Computed values

cubic antiperovskite Ca$_3$GeO, +0.75% uniaxial strain along [001] / BEEF-vdW / lowest optical phonon at the zone centre (negative if imaginary) 82.20 cm⁻¹
AlInO$_7$Si$_2$ (C2, no. 5) / MACE-MPA-0 (machine-learned potential) / lowest optical phonon at the zone centre (negative if imaginary) 77.30 cm⁻¹
AlAu$_4$InSc$_6$ (I4/mmm, no. 139) / PBEsol / lowest optical phonon at the zone centre (negative if imaginary) 17.78 cm⁻¹
BiCoS (Pmn2$_1$, no. 31) / PBEsol / lowest optical phonon at the zone centre (negative if imaginary) 85.23 cm⁻¹
stannite CuInMn$_2$Se$_4$, -2.25% biaxial strain in the (001) plane / SevenNet-0 (machine-learned potential) / lowest optical phonon at the zone centre (negative if imaginary) 52.63 cm⁻¹
As$_3$Ga$_3$NSb (Pm, no. 6) / HSE06 / lowest optical phonon at the zone centre (negative if imaginary) 53.95 cm⁻¹
Al$_2$As$_6$Ga$_5$Sb (R3m, no. 160), +2% uniaxial strain along [11-20] / MACE-MPA-0 (machine-learned potential) / lowest optical phonon at the zone centre (negative if imaginary) 28.88 cm⁻¹
PbSnTi$_2$Zr$_2$ (I4mm, no. 107) / r2SCAN / lowest optical phonon at the zone centre (negative if imaginary) 75.48 cm⁻¹